First-principles data

We ran r2SCAN+rVV10 on AlSn2Se5F (space group Pmm2) and found that its formation energy from the elements is -1.01 eV/atom.